Simulation summary

Within DD-r2SCAN, interstitial H in zinc-blende CdTe [F-43m] (net spin 1 μB at charge 0 and 0 μB at charge -1) (remark: one charge is never the lowest (negative U); such values missed their lab check) is found to have a vertical defect-to-conduction-band transition energy, initial charge -1 of 1.58 eV and a vertical transition energy for radiative hole capture, initial charge state -1 of 0.21 eV.